cubic Eu4SeS3 [Pm-3m, No. 221] | PBE (remark: doubtful: it includes the strain energy of another functional's geometry) | energy of mixing from EuS and EuSe in the Fm-3m structure: 12.42 meV/atom